First-principles data

formula	space group	system	theory	electronic density of states near the Fermi level (within about 0.4 eV) [states/eV per atom]
Ca3Pt7Al2	C2/m	neutral Ca vacancy (20-fold site), 36-atom cell	OFR2	0.448
scandium ruthenium phosphide (ScRu6P4)	P-6m2, No. 187	neutral vacant Ru site (4-fold site), periodic cell with 33 atoms	r²SCAN+SOC	0.480